Simulation summary

We ran r2SCAN+rVV10 on polar Pca2₁ Hf0.5Zr0.5O2 with cation-site fractions of 6.25% Y and 6.25% P (zero stress, one Hf14Zr14Y2P2O64 SQS supercell, coherent switching, oxygen moving across the cation planes, Pbcm pathway) and found that its mean travel of the anions relative to the cations is 0.842 Å and its effective charge of an anion over its travel is -2.05 e.

When an O atom (neighbours Ga at 1.91 Å (which has 3 O), Zn at 1.94 Å (4 O), Zn at 2.11 Å (4 O), Zn at 2.13 Å (4 O); 2.37 Å from the defect) at an O vacancy (charge 0; the missing O was bonded to 2 Ga and 1 Zn; nearest metals Ga at 1.4 Å, Ga at 1.5 Å, Zn at 2.1 Å, Zn at 3.1 Å and Ga at 3.1 Å) in amorphous Ga-Zn oxide (Ga:Zn = 2:1) is calculated with r2SCAN ΔSCF (remark: not checked against measurements; a learned potential made the glass), the core-level O 1s binding-energy shift (relative to its element's mean in the defect-free film) is -0.09 eV.

We ran r2SCAN on an O atom (bonded to 1 In and 2 Ga; 3.44 Å from the defect) at an O vacancy with two H 2.1 and 4.1 Å away (charge +2; as one H on metal and a hydroxyl; the missing O was bonded to 1 In and 2 Ga; the metals nearest to the vacant site are Ga at 2.4 Å, In at 2.5 Å, Ga at 2.6 Å, In at 3.2 Å and In at 3.3 Å) in amorphous In-Ga-Zn oxide (In:Ga:Zn = 3:2:1) (remark: not checked against measurements; a learned potential made the glass; without the cell's charged background, about 0.2 eV higher per unit of positive charge; with the core hole its sign may differ) and found that its initial-state O 1s binding-energy shift (relative to its element's mean in the defect-free film) is 0.04 eV and its initial-state O 1s binding-energy shift (relative to the same atom without the defect) is 0.06 eV.

When the surface reaction HCOOH_ads → HCOO_ads + H_ads on Ir(111) with 7.8 × 10¹⁴ cm⁻² of preadsorbed Cl (supercell area of 1.03 nm²) is calculated with r2SCAN+rVV10//rev-vdW-DF2 (remark: the same calculation in rev-vdW-DF2 missed its lab check on clean surfaces' barriers; the search may have missed a lower arrangement of the layer; it binds differently on the clean surface), the energy of the transition state less that on the clean surface, both relative to the gas is 1.15 eV.

We ran r2SCAN+rVV10 on an S vacancy with added F near the interface of amorphous SiO2 on monolayer MoS2 (1.5 Å into the monolayer MoS2 from interface 1) (remark: one site in one model; the same calculation in HSE06 missed its lab check) and found that its transition level above valence band of monolayer MoS2 (+1/0) is 0.95 eV and its transition level above valence band of monolayer MoS2 (0/-1) is 1.70 eV.

When an O atom (bonded to 1 In and 2 Ga; 2.99 Å from the defect) at an O vacancy holding one H (charge -1; as H on metal; the missing O was bonded to 1 In and 2 Ga; nearest metals Ga at 1.7 Å, Ga at 1.9 Å, In at 2.2 Å, In at 3.2 Å and Ga at 3.5 Å) in amorphous In-Ga oxide (In:Ga = 1:2) is calculated with r2SCAN (remark: not checked against measurements; a learned potential made the glass; the structure isn't a minimum in HSE06; metals trap two of the electrons, and in HSE06 such forms are almost never as stable as charge +1; without the cell's charged background, about 0.2 eV higher per unit of positive charge; with the core hole its sign may differ), the initial-state O 1s binding-energy shift (relative to its element's mean in the defect-free film) is -0.55 eV and the initial-state O 1s binding-energy shift (relative to the same atom without the defect) is -0.03 eV.

We ran dielectric-dependent range-separated hybrid r2SCAN on free-standing hexagonal BN monolayer with one B atom replaced by Fe (remark: such values missed their lab check) and found that its transition level above valence band (+1/0) is 0.64 eV, its transition level relative to the vacuum level (+1/0) is -7.20 eV, its transition level above valence band (0/-1) is 4.91 eV and its transition level relative to the vacuum level (0/-1) is -2.94 eV.

We ran r2SCAN+rVV10 on polar orthorhombic (Pca21) HfO2 with La on 6.25% of the cation sites and compensating vacancies on 1.56% of the O sites ((001) thin film under 0% biaxial strain, one quasirandom Hf30La2O63 supercell) and found that its density is 10.200 g/cm³ and its effective polar phonon frequency is 297 cm-1.

When the point defect Pt_Ti in rutile (titanium(IV) oxide) (net magnetization 1 μB (q = +1), 0 μB (q = 0)) is calculated with HSE06 (remark: depends on the cell's size), the mass-weighted displacement ΔQ between the charge states (+1/0) is 2.55 amu^½ Å and the largest displacement of an atom between the charge states (+1/0) is 0.17 Å.

We ran rev-vdW-DF2 on subsurface interstitial B in stepped Ru(10-15) (1.0 B/nm², most stable site at depth ≤ 2.15 Å) and found that its height of B above the clean surface's top atoms is -2.18 Å, its distance from B to the nearest Ru is 1.97 Å and its Bader charge of B is 0.15 e.

When the reaction O-Si(SiCl3)Cl2* + OH → O-Si(SiCl3)Cl(OH)* + Cl (ligand's substitution by a radical; following O-H* + Si2Cl6 → O-Si(SiCl3)Cl2* + HCl; the grafted Si is bonded to one O of the surface; SiCl3 = trichlorosilyl) on (101) face of α-cristobalite (SiO2) bearing 4.9 single silanols (≡Si–OH) per square nanometre (cell area 1.63 nm²) is calculated with HSE06-D3(BJ)//r2SCAN+rVV10 with a CCSD(T) cluster correction (remark: not checked against measurements), the adsorption energy before reaction (negative if bound) is -0.02 eV, the reaction energy (from the separated reactants to the separated products) is -0.89 eV, the reaction energy (from the separated reactants to the adsorbed products, before desorption) is -0.94 eV and the desorption energy of the gaseous product is 0.06 eV.

When the etch step (*N)3Si(OH) + H2O(g) → (*N)2Si(OH)2 + *NH (H2O breaking the Si-N back bond, with a neighbouring group of the surface as the proton's relay) on non-crystalline Si3N4 with surface concentrations [NH2] = 4.3 nm⁻² and [NH] = 4.3 nm⁻² (attack on the 1.73 Å bond of the Si with pre-reaction bonds to O (1.65 Å) and N (1.73, 1.78, 1.79 Å), in a cell of 1.16 nm²) is calculated with r2SCAN+rVV10 (remark: its edge-sharing tetrahedra may be unusually reactive; one patch of a glass that a learned potential made; one site of one small amorphous model; the surface is metastable, as it has a lower form), the length of the new Si-O bond in the product is 1.68 Å, the length of the new N-H bond in the product (shorter of two) is 1.01 Å and the length of the new N-H bond in the product (longer of two) is 1.02 Å.

We ran r2SCAN on Re_W-N_Se in 2H-tungsten(IV) selenide (2H polytype, at the measured lattice, charge 0, Cs symmetry, local vibrational mode: the 3rd highest of 4, mainly a stretch of Re-N) and found that its harmonic wavenumber is 557 cm-1 and its harmonic wavenumber (¹⁵N in place of ¹⁴N at the defect's N) is 539 cm-1.

When the point defect Sb_N in wurtzite aluminium nitride (space group P63mc) (defect charge +2, total spin 1, approximate point group Cs) is calculated with PBEsol on HSE06 geometries, the net spin on all the Al atoms is 0.37 electrons, the net spin on all the N atoms is 0.84 electrons and the net spin on all the Sb atoms is 0.79 electrons.

When the reaction Zn* + 2 F* + 2 CH3COOH(g) → Zn vacancy + Zn(CH3COO)2(g) + 2 HF(g) at a top Zn atom (originally bonded to 5 F) on (110) facet of ZnF2 (1.65 nm² supercell) is calculated with HSE06-D3(BJ)//r2SCAN+rVV10 (remark: r2SCAN+rVV10 missed its lab check on which materials etch), the overall reaction energy per atom removed is 3.03 eV.

When polar orthorhombic (Pca21) HfO2 with Sc on 6.25% of the cation sites and compensating vacancies on 1.56% of the O sites (-1% biaxially strained (111) film, disorder represented by a single Hf30Sc2O63 SQS, concerted polarization flip via Pbcm as the oxygens pass between cations from one side of their plane to the other) is calculated with HSE06 on r2SCAN+rVV10 geometries (remark: not checked against measurements), the switching barrier is 187.1 meV per formula unit.